Computed values

crystal	symmetry	functional	result
BaTi10O20	#2	r2SCAN+U	E_f -3.31 eV atom⁻¹
VFeNiIr	Pmmm	r2SCAN meta-GGA	μ_0M_s 0.41 T; spin polarization at the Fermi level -65 %
La2RuRhP2O2	#115	r2SCAN meta-GGA	average QTAIM atomic volume of La 19.3 Å3; average QTAIM atomic volume of Ru 17.1 Å3; average QTAIM atomic volume of Rh 17.2 Å3; average QTAIM atomic volume of P 19.8 Å3; average QTAIM atomic volume of O 13.2 Å3
W4Ir5Ga	P4/mmm	r2SCAN meta-GGA	avg. Bader charge (W) 0.94 e; avg. Bader charge (Ir) -0.90 e; avg. Bader charge (Ga) 0.74 e
CsSb2S4	#2	r2SCAN+rVV10	elastic tensor component C11 28.3 GPa; elastic tensor component C12 14.6 GPa; elastic tensor component C13 14.7 GPa; elastic tensor component C22 54.6 GPa; elastic tensor component C23 19.4 GPa; elastic tensor component C33 39.8 GPa
Mg2FeMoO6	P1	r2SCAN+U	modulus of rigidity 60.3 GPa; Young modulus 158 GPa; transverse contraction ratio 0.31; D_calc 4.62 g/cm³; incompressibility K 139 GPa; A^U 0.62
NaBr11	P-1	r2SCAN+rVV10	electron mass 7° off the [1−10] direction 0.38 m_0; electron mass 10° off the [11−1] direction 1.1 m_0; me* at 18° from c 7.5 m_0
VCr5Ir6	#71	r2SCAN meta-GGA	E_f -0.31 eV atom⁻¹
La3BiN	P63/mmc	r2SCAN+rVV10	principal EFG component Vzz at the La site 11.3 ×10²¹ V/m²; η of the EFG at La 0.43; abs(CQ) for La 56.3 MHz; La NQR frequency ν_NQR (highest line) 11.8 MHz; principal EFG component Vzz at the Bi site -1.59 ×10²¹ V/m²; η of the EFG at Bi 0.00
C4H12B10O4	#2	HSE06 hybrid DFT	theoretical band gap Eg 6.16 eV
Sc2Pt3Ge2	#55	r2SCAN meta-GGA	mean imaginary part of the interband dielectric function from 800 to 2500 nm 15
VRhIrPt	#47	r2SCAN meta-GGA	elastic tensor component C11 460 GPa; elastic tensor component C12 216 GPa; elastic tensor component C13 199 GPa; elastic tensor component C22 451 GPa; elastic tensor component C23 192 GPa; elastic tensor component C33 477 GPa
Au6ZnGa2	C2/m	r2SCAN meta-GGA	first-neighbor distance r(Au–Ga) 2.54 angstrom; first-neighbor distance r(Au–Zn) 2.58 angstrom
Y2ScN3	Immm	r2SCAN meta-GGA	electron effective mass m* 0.24 m_0
La4GaGe3	Pmm2	r2SCAN meta-GGA	mean atomic volume 27.3 Å³/atom
Mg4MnRh5	P4/mmm	r2SCAN meta-GGA	net spin moment 0.00 μB/atom
Tl2PuBrCl4	#166	r2SCAN+rVV10	hole eff. mass (ab plane) 3.5 m_0
CuCoAs2O7	#1	r2SCAN+U	energy separation to the next valence band of the same spin 0.06 eV
LiSmGe	#189	r2SCAN meta-GGA	Re(ε) at 633 nm 12; imaginary part of the relative permittivity at 633 nm 21
Ag2Au2Sn	P4/mbm	r2SCAN meta-GGA	CIELAB lightness 90; redness (a*) 0.00; color parameter b* 5; chroma (C*ab) 5
Sc4BiP2	#63	r2SCAN meta-GGA	3p orbital population per P atom (occupied states) 4.1; mean energy of the filled phosphorus 3p states measured from the Fermi level -3.43 eV
YCoGa3	Pnma	r2SCAN meta-GGA	net spin moment 0.00 μB/atom
TaNb5Mo4	#123	r2SCAN meta-GGA	width of the energy range where the principal components of Re ε differ in sign 0.00 eV; mean imaginary part of the interband dielectric function from 800 to 2500 nm 37
Y8CoIn3	#186	r2SCAN meta-GGA	elastic tensor component C11 101 GPa; elastic tensor component C12 39.5 GPa; elastic tensor component C13 36.6 GPa; elastic tensor component C33 71.6 GPa; elastic tensor component C44 40.0 GPa
Gd3Si6N11	#100	r2SCAN meta-GGA	energy above hull (E_hull) 0.0 meV atom⁻¹; atomization energy per atom 6.15 eV atom⁻¹; D_calc 5.48 g/cm³
RbGdHgTe3	Cmcm	r2SCAN+rVV10	theoretical direct gap Eg^dir 1.29 eV; theoretical Eg^SOC 1.09 eV
CaRh2Bi2	P21/m	r2SCAN meta-GGA	resistivity–mean free path product along the worst axis 42.6 ×10⁻¹⁶ Ω m²
C5H7N3O3	#14	r2SCAN+rVV10	2p orbital population per N atom (occupied states) 2.9; barycentre of the filled part of the N 2p band referenced to the valence band edge Ev -5.65 eV
Ca2CeThAs4	#10	r2SCAN+rVV10 shifted to the HSE06 gap	RI (λ = 589 nm, ⊥ ab plane) 3.12; index of refraction along b at a wavelength of 589 nm 3.24; index of refraction along a at a wavelength of 589 nm 3.21
CsPtNpS3	Cmcm	r2SCAN+rVV10	theoretical Eg^SOC 0.00 eV
Ba2InGa4Sn3	P-4m2	r2SCAN meta-GGA	5p orbital population per Ba atom (occupied states) 6.0; mean energy of the filled barium 5p states measured from the Fermi level -14.43 eV; 5s orbital population per In atom (occupied states) 1.2; mean energy of the filled indium 5s states measured from the Fermi level -5.39 eV; 5p orbital population per In atom (occupied states) 2.1; mean energy of the filled indium 5p states measured from the Fermi level -3.34 eV
Cu2BeSnTe4	#82	r2SCAN+rVV10 shifted to the HSE06 gap	theoretical optical absorption onset relative to Eg 0.27 eV; direct-transition absorption onset at α = 10 × 10⁴ cm⁻¹ 1.56 eV; direct absorption coefficient at 589 nm 31 per μm; ideal solar conversion efficiency of a 0.5 micron thick PV cell without phonon-assisted absorption 20.2 %